La2Sr3O6 (I4/mmm)
functional: r²SCAN
remark: without LO-TO splitting
highest optical phonon frequency at Γ: 592 cm⁻¹